Calculated properties

- Nb3VB4 (Cm): RPA@r2SCAN enthalpy of formation -0.80 eV per atom
- tetragonal Au4RhY5 (#123): PET-OMAD-S (machine-learned potential) enthalpy of formation -0.85 eV per atom
- orthorhombic AgO2Rb (#63), (100) facet, 9.3 Å film: HISS calculated min. direct gap 3.570 eV
- rhombohedral BeSSe3Zn3 (#160): GGA-PBEsol effective mass of electrons 0.16 m0
- monoclinic La3Ru2Zn9 (#12), point defect O(i)^0, 28-atom cell: optB88-vdW mean density of states in a window of roughly ±0.4 eV centred on EF 0.584 states/eV per atom
- trigonal Ga2PdPt3Y2 (#156), point defect Y(Pt)^0 (next to 3 Ga, 1 Pd, 3 Pt and 4 Y), 32-atom cell, from the pure elements: r²SCAN energy of formation 2.38 eV
- trigonal CdS2TeZn2 (#156), (11-20) facet, 6.1 Å film: HSE calculated VBM–CBM gap 2.61 eV
- rhombohedral BiSSc2 (#166), point defect Cl(S), 1 in 7: HSE mean density of states in a window of roughly ±0.4 eV centred on EF 0.358 states/eV per atom